| crystal | symmetry | theory | result |
|---|---|---|---|
| ordered Ta₁.₅Nb₀.₅W | Cmmm | DFT-PBEsol | density of states within about 0.4 eV of the Fermi level 0.955 states/eV per atom |
| PdRuF₆ | P-3 | DFT-r2SCAN | density of states within about 0.4 eV of the Fermi level 0.356 states/eV per atom; largest spin moment on one atom 1.234 μB |